Q: What does HSE06 give for the (010) surface of Mo3GeSi5 (space group Imm2) (9.6 Å film)?
A: The workfunction is 4.71 eV.

Q: What does r2SCAN give for the (010) face of intermetallic Y2Rh2Zn (space group C2/c) (5.3 Å slab)?
A: The workfunction is 3.16 eV.

Task: estimate the PBEsol result for the (110) surface of ZrPdAg (space group I4mm) (12.3 Å film).
Answer: workfunction 4.33 eV

Task: estimate the PBEsol result for the (100) face of erbium manganese germanide (ErMn2Ge2) (space group I4/mmm) (3.9 Å slab).
Answer: workfunction 4.17 eV

Task: estimate the PBEsol result for a slab cut parallel to the (100) plane of Sc4GeS3 (thickness ~8 Å, Y replacing the outermost Sc atoms).
Answer: workfunction 3.06 eV

Q: What does LDA give for the (111) face of dinickel silicide (Ni2Si) (space group Fm-3m) (12.1 Å slab)?
A: The workfunction is 4.58 eV.
Experimentally, Ni2Si (Pnma) has a work function of 4.79 eV (polycrystal).

Task: estimate the HSE06 result for the (100) surface of MgGa2Al2 (space group I4/mmm) (10.3 Å film).
Answer: workfunction 4.32 eV

Q: What does LDA give for the (110) surface of Co3Cu2Al8 (space group Cmmm) (19.6 Å film)?
A: The workfunction is 4.31 eV.

Q: What does r2SCAN+D3(BJ) give for a 2D sheet of ordered HfSe0.5Te1.5 (space group Pm) (3L)?
A: The workfunction is 4.89 eV.

Q: What does r2SCAN give for the (001) surface of WSTe (space group F-43m) (5.1 Å film)?
A: The workfunction is 4.76 eV.

Task: estimate the LDA result for the (100) face of strontium palladium zinc germanide (SrPdZnGe2) (space group I-4m2) (8.5 Å slab).
Answer: workfunction 4.04 eV

Task: estimate the r2SCAN result for the (110) surface of TiTaWAl (space group F-43m) (9.0 Å film).
Answer: workfunction 4.66 eV

Q: What does r2SCAN+rVV10+SOC give for the (10-11) face of intermetallic TiMo2 (space group P-3m1) (8.9 Å slab)?
A: The workfunction is 3.97 eV.

Task: estimate the r2SCAN result for the (10-10) surface of Zr6AlAs2 (space group P-62m) (12.7 Å film).
Answer: workfunction 3.45 eV

Task: estimate the r2SCAN result for the (11-20) surface of FeCo4Ni (space group P3m1) (6.1 Å film).
Answer: workfunction 4.26 eV

Task: estimate the r2SCAN result for a 2D sheet of titanium cobalt selenide (TiCo2Se3) (space group P2_1/m) (1-layer).
Answer: workfunction 5.01 eV

Q: What does HSE06 give for the (010) face of intermetallic Ta2Au (space group Fmmm) (10.6 Å slab)?
A: The workfunction is 4.52 eV.

Q: What does vdW-DF2 give for a neutral lanthanum vacancy in a sheet of LaH2Cl (72-atom simulation cell) (remark: doubtful: the cell's symmetry or starting geometry may have kept it from a lower structure)?
A: The workfunction is 5.46 eV.

Task: estimate the r2SCAN result for the (100) surface of TiB (space group Cmcm) (6.5 Å film).
Answer: workfunction 3.86 eV

Task: estimate the HISS result for the (11-20) surface of Ti4AlC2S (space group P-6m2) (6.2 Å film).
Answer: workfunction 3.52 eV

Task: estimate the PBEsol result for a slab cut parallel to the (10-10) plane of intermetallic TiCr2 (thickness ~8 Å, Fe replacing the outermost Cr atoms).
Answer: workfunction 4.11 eV

Task: estimate the r2SCAN result for the (0001) surface of MoIr3 (space group P63/mmc) (8.7 Å film).
Answer: workfunction 5.37 eV

Q: What does HSE06 give for the (11-20) surface of In2CoNiSb2 (space group R3m) (8.7 Å film)?
A: The workfunction is 4.57 eV.

Q: What does PBEsol give for the (11-20) face of NiAs-type cobalt monoantimonide (7.6 Å slab)?
A: The workfunction is 4.77 eV.

Q: What does r2SCAN give for the (11-20) face of intermetallic LaAuCu2 (space group R3m) (4.3 Å slab)?
A: The workfunction is 3.85 eV.

Q: What does r2SCAN+SOC give for the (100) face of zirconium tantalum carbide (ZrTaC2) (space group P4/nmm) (9.6 Å slab)?
A: The workfunction is 3.48 eV.

Task: estimate the EV93 result for the (110) face of B1 gallium mononitride (4.5 Å slab) (remark: doubtful).
Answer: workfunction 4.17 eV
When GaN (P63mc) is measured, the work function is 4.1 eV.

Q: What does rVV10 give for a 2D sheet of molybdenum vanadium telluride (MoVTe4) (space group Cm) (3L) (remark: doubtful)?
A: The workfunction is 4.93 eV.

Q: What does HSEsol give for the (110) face of intermetallic Fe4Pt3Ni (space group P4/mmm) (5.6 Å slab)?
A: The workfunction is 4.90 eV.

Task: estimate the LDA result for the (110) surface of V4CrMn (space group P4/mmm) (6.1 Å film).
Answer: workfunction 4.61 eV

Q: What does PBEsol give for a slab cut parallel to the (100) plane of lanthanum cobalt nickel arsenide (LaCoNiAs2) (thickness ~8 Å, Pr replacing the outermost La atoms)?
A: The workfunction is 4.12 eV.

Task: estimate the LDA result for a 2D sheet of hafnium zirconium titanium telluride (Hf2ZrTiTe8).
Answer: workfunction 5.12 eV